DFT results

C49 TiSi2, Si-site Ag (Ag_{Si}) (12-fold site), 1 in 20 by r2SCAN meta-GGA → lattice constant a 3.548 Å, lattice constant b 13.56 Å, lattice constant c 3.596 Å, mean distance from the doped site to its 12 nearest neighbours 2.803 Å, change in volume per atom 1.570 %
Ca2Pd3Ga (space group R-3m, No. 166), Ca-site Ta (Ta_{Ca}), 25% Ta by r2SCAN meta-GGA → lattice constant a 5.528 Å, lattice constant c 12.25 Å, mean distance from the doped site to its 16 nearest neighbours 3.143 Å, change in volume per atom -3.886 %
BaMgAsH (space group P3m1, No. 156) by HSE06 hybrid DFT → lattice constant a 4.506 Å, lattice constant c 5.086 Å, density 4.410 g/cm³, mean distance to the nearest neighbour 2.283 Å, shortest distance between two atoms 1.931 Å
lime (CaO), Ca-site Sn (Sn_{Ca}), 1 in 16 by r2SCAN meta-GGA → lattice constant a 4.817 Å, mean distance from the doped site to its 6 nearest neighbours 2.493 Å, change in volume per atom 1.401 %